Q: What does SevenNet-l3i5 (machine-learned potential) give for barium strontium oxide (BaSr₅O₆) (C2/m, no. 12) (remark: without LO-TO splitting)?
A: The highest Γ-point phonon frequency is 405 1/cm.

Task: estimate the PET-MAD-S 1.6+D3(BJ) (machine-learned potential) result for hafnium zirconium tin sulfide (Hf₂ZrSnS₈) (C2/m, no. 12) (remark: without LO-TO splitting).
Answer: highest Γ-point phonon frequency 343 1/cm

Task: estimate the MACE-MPA-0 (machine-learned potential) result for Mg2SnSiAs4 (I-4) (remark: without LO-TO splitting).
Answer: highest Γ-point phonon frequency 355 1/cm

Q: What does DFT-PBEsol give for Ag2GaBO4 (I-4) (remark: without LO-TO splitting)?
A: The highest Γ-point phonon frequency is 856 1/cm.

Task: estimate the DFT-PBEsol result for calcium lanthanum palladium arsenide (CaLaPd₂As₂) (P3̄m1, no. 164) (remark: without LO-TO splitting).
Answer: highest Γ-point phonon frequency 232 1/cm

Task: estimate the DFT-r2SCAN result for CaCuBi intermetallic (P6₃mc, no. 186) (remark: doubtful: it relaxed to a cell whose proportions differ from the given one's by over 8%; without LO-TO splitting).
Answer: highest Γ-point phonon frequency 212 1/cm

Task: estimate the DFT-PBEsol result for scandium iron germanide (ScFeGe) (I4/mmm, no. 139) (remark: without LO-TO splitting).
Answer: highest Γ-point phonon frequency 318 1/cm

Q: What does PET-OMAD-S (machine-learned potential) give for MgAu₄CuAl₂ intermetallic (R3̄m, no. 166) (remark: without LO-TO splitting)?
A: The highest Γ-point phonon frequency is 279 1/cm.

Q: What does DFT-PBEsol give for magnesium lead sulfide (MgPbS₂) (R3̄m, no. 166) (remark: without LO-TO splitting)?
A: The highest Γ-point phonon frequency is 260 1/cm.

Task: estimate the PET-OMat-S (machine-learned potential) result for scandium hafnium nitride (Sc₅HfN₆) (C2/m, no. 12) (remark: without LO-TO splitting).
Answer: highest Γ-point phonon frequency 619 1/cm

Q: What does EAM (force field) give for Zr₂AgAl₂ intermetallic (P4/mbm, no. 127) (remark: doubtful: it relaxed to a cell whose proportions differ from the given one's by over 8%; without LO-TO splitting)?
A: The highest Γ-point phonon frequency is 328 1/cm.

Q: What does EAM (force field) give for Co₄Pt₅Ni intermetallic (P4/mmm, no. 123) (remark: without LO-TO splitting)?
A: The highest Γ-point phonon frequency is 245 1/cm.

Task: estimate the MACE-MPA-0 (machine-learned potential) result for W4Cr5 (I4/mmm) (remark: without LO-TO splitting).
Answer: highest Γ-point phonon frequency 289 1/cm

Q: What does DFT-PBEsol give for Mg₂In₃ intermetallic (R3̄m, no. 166) (remark: without LO-TO splitting)?
A: The highest Γ-point phonon frequency is 226 1/cm.

Q: What does EAM (force field) give for TiMo₁₁ intermetallic (Cmmm, no. 65) (remark: without LO-TO splitting)?
A: The highest Γ-point phonon frequency is 293 1/cm.

Task: estimate the PET-OMat-S (machine-learned potential) result for ScTiCo₂ intermetallic (P4/mmm, no. 123) (remark: without LO-TO splitting).
Answer: highest Γ-point phonon frequency 305 1/cm

Task: estimate the PET-OMat-S (machine-learned potential) result for Sc₅HfZn₆ intermetallic (Cmmm, no. 65) (remark: without LO-TO splitting).
Answer: highest Γ-point phonon frequency 229 1/cm

Q: What does rVV10 give for mercury platinum chloride (HgPtCl₆) (C2/m, no. 12) (remark: without LO-TO splitting)?
A: The highest Γ-point phonon frequency is 309 1/cm.

Q: What does PET-MAD-S 1.6 (machine-learned potential) give for Li₄SrBi₂ intermetallic (R3̄m, no. 166) (remark: without LO-TO splitting)?
A: The highest Γ-point phonon frequency is 357 1/cm.

Task: estimate the PET-OMAD-S (machine-learned potential) result for Mg₂HfZn₃ intermetallic (P4/mmm, no. 123) (remark: without LO-TO splitting).
Answer: highest Γ-point phonon frequency 235 1/cm

Task: estimate the DFT-PBEsol result for Ir₂PdGa₃ intermetallic (P4/mmm, no. 123) (remark: without LO-TO splitting).
Answer: highest Γ-point phonon frequency 245 1/cm

Q: What does PET-OMat-S (machine-learned potential) give for BaCa₂Sn intermetallic (Cmcm, no. 63) (remark: without LO-TO splitting)?
A: The highest Γ-point phonon frequency is 167 1/cm.

Q: What does DFT-PBEsol give for barium bismuth sulfide (Ba₄Bi₂S) (C2/m, no. 12) (remark: without LO-TO splitting)?
A: The highest Γ-point phonon frequency is 178 1/cm.

Q: What does DFT-PBEsol give for Pd₂AuAgSn₄ intermetallic (P3̄m1, no. 164) (remark: without LO-TO splitting)?
A: The highest Γ-point phonon frequency is 193 1/cm.

Q: What does PET-MAD-S 1.6 (machine-learned potential) give for VWSi4 (P4/mmm) (remark: without LO-TO splitting)?
A: The highest Γ-point phonon frequency is 449 1/cm.

Task: estimate the PET-MAD-S 1.6 (machine-learned potential) result for Mg2YAs2 (P-3m1) (remark: without LO-TO splitting).
Answer: highest Γ-point phonon frequency 291 1/cm

Q: What does PET-OMat-S (machine-learned potential) give for LaCoC (P21/c) (remark: without LO-TO splitting)?
A: The highest Γ-point phonon frequency is 700 1/cm.

Task: estimate the PET-MAD-S 1.6 (machine-learned potential) result for zirconium iridium silicide (ZrIr₂Si) (Cmcm, no. 63) (remark: without LO-TO splitting).
Answer: highest Γ-point phonon frequency 408 1/cm

Task: estimate the MACE-MPA-0+D3(BJ) (machine-learned potential) result for KInO2 (P63/mmc) (remark: without LO-TO splitting).
Answer: highest Γ-point phonon frequency 493 1/cm

Task: estimate the EAM (force field) result for PdAuAg intermetallic (C2, no. 5) (remark: without LO-TO splitting).
Answer: highest Γ-point phonon frequency 181 1/cm

Task: estimate the DFT-PBEsol result for iridium telluride (IrTe₅) (C2/m, no. 12) (remark: without LO-TO splitting).
Answer: highest Γ-point phonon frequency 168 1/cm

Task: estimate the MACE-MPA-0 (machine-learned potential) result for NiAsO₄ (I4₁md, no. 109) (remark: without LO-TO splitting).
Answer: highest Γ-point phonon frequency 709 1/cm